Simulation summary

Within LDA, Re₂NbZr [P4/mmm, #123] is found to have a lowest zone-centre optic mode frequency (negative when imaginary) of 127.8 1/cm.
Ba2CaH6 [Fm-3m] was studied in r2SCAN+D3(BJ), where its lowest zone-centre optic mode frequency (negative when imaginary) equals -281.0 1/cm, its average high-frequency dielectric constant equals 4.214, its direction-averaged n(0) equals 2.053 and its ne − no equals 0.000.
α-MgCl2 [R-3m] was studied in r2SCAN+D3(BJ), where its lowest zone-centre optic mode frequency (negative when imaginary) equals 163.0 1/cm, its isotropic average of the lattice thermal conductivity tensor at room temperature equals 7.626 W/m·K, its lattice thermal conductivity κ⊥ (normal to c) at room temperature equals 10.68 W/m·K and its lattice thermal conductivity (κxx + κyy + κzz)/3 at room temperature with one isotope per element equals 7.817 W/m·K.
Within PET-OMat-S (machine-learned potential), Sn₄PbSeTe₄ [I4mm, #107] is found to have a lowest zone-centre optic mode frequency (negative when imaginary) of -67.24 1/cm.
NaRb₂AsBr₂Cl₄ [I4/mmm, #139] (same cell size and shape as Cs₂NaAsBr₂Cl₄) was studied in r²SCAN, where its lowest zone-centre optic mode frequency (negative when imaginary) equals -41.82 1/cm, its average high-frequency dielectric constant equals 3.144, its direction-averaged n(0) equals 1.773 and its ne − no equals 0.083.
Within PET-MAD-S 1.6 (machine-learned potential), ZnCuYMg [F4̄3m, #216] is found to have a lowest zone-centre optic mode frequency (negative when imaginary) of 95.13 1/cm.
Within r²SCAN, Na₂RbP [Pmmn, #59] (same cell size and shape as CsNa₂P) is found to have a lowest zone-centre optic mode frequency (negative when imaginary) of 47.32 1/cm.
Ga₂FeSi [P6₃/mmc, #194] (under biaxial strain of -3.6% in the (0001) plane) was studied in HISS, where its lowest zone-centre optic mode frequency (negative when imaginary) equals 120.3 1/cm.
Bi₂SnMg [I4̄2d, #122] was studied in PET-OMat-S (machine-learned potential) (remark: metallic, and in good metals electrons carry most of the heat; the lattice part leaves out scattering by electrons, so may be too high), where its lowest zone-centre optic mode frequency (negative when imaginary) equals 16.63 1/cm, its isotropic average of the lattice thermal conductivity tensor at room temperature equals 1.838 W/m·K, its lattice thermal conductivity κ⊥ (normal to c) at room temperature equals 1.808 W/m·K, its c-axis phonon thermal conductivity κph at room temperature equals 1.898 W/m·K and its lattice thermal conductivity (κxx + κyy + κzz)/3 at room temperature with one isotope per element equals 1.845 W/m·K.
CoLa₂Ba [R3m, #160] was studied in HSE06, where its lowest zone-centre optic mode frequency (negative when imaginary) equals 25.58 1/cm.
3R-WS₂ [R3m, #160] ([112̄0], [11̄00] shear strain component = +1.2%) was studied in GFN1-xTB (tight binding), where its lowest zone-centre optic mode frequency (negative when imaginary) equals 308.2 1/cm.
Within MACE-MPA-0 (machine-learned potential), Ni₄YGe [Cmmm, #65] is found to have a lowest zone-centre optic mode frequency (negative when imaginary) of 94.95 1/cm.